First-principles data

compound, symmetry, method, remark, average electron effective mass [m0]
Zn2SiO4, I-42m, HLE17, -, 0.42
lithium orthoantimonate (Li3SbO4), No. 218, TM, -, 0.49
VAgF6, No. 12, WC, doubtful, 2.90
Bi2Ag2O2SSe, No. 99, LDA, -, 0.17
Ir4As4Se3S, No. 146, mBJ, -, 0.89
SnCa2I6, No. 12, r2SCAN+rVV10, -, 0.60
ordered GaP0.2Sb0.8, No. 82, r2SCAN, -, 0.04
BeSiSb2, I-42d, SCAN+rVV10, -, 0.30
Ga2CaSe2Te2, No. 5, PBEsol, doubtful, 0.27
BeMg3H4F4, No. 5, mTASK, doubtful, 0.98
ordered BaS0.25Se0.75, No. 47, PBEsol, doubtful, 0.40
ZnMg5Te2SSe3, No. 1, r2SCAN, -, 0.21
VNbLa2O8, No. 119, PBEsol, -, 1.42
ordered Cd0.75Zn0.25Te, No. 160, r2SCAN, -, 0.10
MgRbP, No. 129, BLYP, -, 0.16
GaAlSSe2, No. 9, r2SCAN+D4, doubtful, 0.30
HfCu2Se3, No. 12, PBEsol, -, 0.88
trilithium arsenate (Li3AsO4), No. 121, PBEsol, -, 0.58
Sc5Al3N8, Pmmm, PBEsol, -, 0.19
ZnCdMgS3, No. 186, r2SCAN, -, 0.20
Cs2CN2, No. 12, PBEsol, -, 0.87
K2NaAg3Sb2, R-3m, r2SCAN, -, 0.34
MgRb2Cl2Br2, No. 139, PBEsol, -, 0.36
BiAgNa2, No. 63, TASK, -, 0.30